First-principles data

At the EAM (force field) level, hexagonal close-packed Al shows a K$_{0}$ of 81 GPa. When Al (Fm-3m) is measured, the bulk modulus is 70 GPa.

According to MACE-MPA-0 (machine-learned potential), Sn$_{3}$SiO$_{8}$ [R-3] has a K$_{0}$ of 233 GPa.

At the PET-OMAD-S (machine-learned potential) level, Ge shows a K$_{0}$ of 64 GPa. In the lab, it shows a bulk modulus of 77.2 GPa (diamond, 298 K).

According to MACE-MPA-0 (machine-learned potential), NbTaN$_{2}$ [P-6m2] has a K$_{0}$ of 341 GPa.

According to MACE-MPA-0 (machine-learned potential), Cd3SSeTe [P3m1] has a K$_{0}$ of 39 GPa.

According to PET-OMAD-S (machine-learned potential), L12 NbCo$_{3}$ (at a pressure of 7.5 GPa) has a K$_{0}$ of 284 GPa.

At the SevenNet-l3i5 (machine-learned potential) level, spinel MnNi$_{2}$O$_{4}$ (remark: not the ground state) shows a K$_{0}$ of 149 GPa.

According to PET-OMAD-S (machine-learned potential), Y$_{3}$Sc$_{2}$AlN$_{6}$ [P3m1] has a K$_{0}$ of 184 GPa.

At the GGA-PBE level, NaSbTe2 [R-3m] shows a K$_{0}$ of 28 GPa.

According to PBE+D3(BJ), ZrTiS$_{2}$Se$_{2}$ [P3m1] has a K$_{0}$ of 39 GPa.

At the SevenNet-0 (machine-learned potential) level, Sr$_{2}$Ca$_{2}$Sb$_{2}$O [Imm2] shows a K$_{0}$ of 38 GPa.

According to MACE-MPA-0 (machine-learned potential), PdNiGeSi [Pm] has a K$_{0}$ of 132 GPa.

At the PET-MAD-S 1.6 (machine-learned potential) level, RuRhAl$_{2}$ [Fm-3m] (at the lattice parameters of RuCoAl$_{2}$) shows a K$_{0}$ of 270 GPa.

At the PET-OMAD-S+D3(BJ) (machine-learned potential) level, Tl$_{2}$Ga$_{2}$Se$_{3}$Te [P3m1] shows a K$_{0}$ of 36 GPa.

At the GGA-PBEsol level, BaSrTi$_{2}$O$_{6}$ [Fm-3m] shows a K$_{0}$ of 183 GPa.

At the rigid-ion Morse (force field) level, SnGe2SiO8 [Cmm2] shows a K$_{0}$ of 270 GPa.

At the GGA-PBEsol level, zinc-blende CdS shows a K$_{0}$ of 62 GPa. Experiment gives CdS (P63mc) a bulk modulus of 59 GPa.

According to PET-OMat-S (machine-learned potential), In$_{2}$Sb$_{2}$AlP$_{5}$ [Cm] (remark: doubtful) has a K$_{0}$ of 43 GPa.

According to SevenNet-l3i5 (machine-learned potential), PtPd$_{2}$CoSi$_{4}$ [Pm] has a K$_{0}$ of 166 GPa.

At the PET-OMat-S (machine-learned potential) level, Co$_{7}$Cu$_{3}$ [P3m1] shows a K$_{0}$ of 171 GPa.

According to PET-MAD-S 1.6+D3(BJ) (machine-learned potential), Ga$_{4}$Te$_{3}$Se [P-3m1] (17% unlike-species pairs, P-3m1 ordering) has a K$_{0}$ of 28 GPa.

At the MACE-MPA-0 (machine-learned potential) level, NiZnSSe [Cm] shows a K$_{0}$ of 61 GPa.

At the PET-OMAD-S (machine-learned potential) level, Cs$_{2}$Cu$_{2}$Br$_{3}$Cl$_{3}$ [Fmm2] shows a K$_{0}$ of 16 GPa.

At the SevenNet-l3i5 (machine-learned potential) level, Cu$_{2}$CdZrSe$_{4}$ [I-42m] shows a K$_{0}$ of 54 GPa.

According to rigid-ion Morse (force field), Sr2ZrTiO6 [Amm2] (remark: doubtful) has a K$_{0}$ of 175 GPa.

According to rev-vdW-DF2, Ge$_{3}$C [R3m] has a K$_{0}$ of 80 GPa.

At the MACE-MPA-0 (machine-learned potential) level, LiBiZrTiO6 [Cm] shows a K$_{0}$ of 50 GPa.

At the GGA-PBEsol level, SnPbGe$_{2}$ [Pmm2] shows a K$_{0}$ of 46 GPa.

At the r2SCAN+D3(BJ)-ATM level, SrHgPI [Pmm2] shows a K$_{0}$ of 26 GPa.

At the PET-OMat-S (machine-learned potential) level, B2 AuTi shows a K$_{0}$ of 131 GPa.

According to GGA-PBEsol, MgZnSe$_{2}$ [R-3m] (remark: doubtful: the cell is unstable against strain in DFT) has a K$_{0}$ of 68 GPa.

At the r2SCAN meta-GGA level, SnSi3 [P-4m2] (on the lattice of GeSi3) shows a K$_{0}$ of 128 GPa.